First-principles data

Calculations on SnGeO4 (Cmmm) (start: r²SCAN) with G0W0 from r²SCAN yield a least direct gap by G0W0 from r2SCAN of 3.61 eV and an excess of the least direct gap over the band gap by G0W0 from r2SCAN of 0.00 eV.